Simulation summary

Crystal & System & Method & Remark & Average length of the bonds undergoing the stretching vibration [Å] \\
\hline
Q³ α-cristobalite SiO2(101) surface (4.9 SiOH nm⁻²) & band of the Si-O stretch of OH bonded to Si (mixed with the bend of OH bonded to Si; motion of the slab's own bonds; the lower in wavenumber of 2 such; one mode per cell) at the reacting site after the step Hf-O-H* + SiMe3(NMe2) → Hf-O-SiMe3* + HNMe2 (earlier: HfCl4 binds at O-H and loses Cl as HCl, then H2O replaces the grafted group's Cl with OH, releasing HCl (three times)), supercell cross-section 1.6 nm² & DFT-PBEsol & another conformer than in r2SCAN+rVV10; the product may have lower forms & 1.640 \\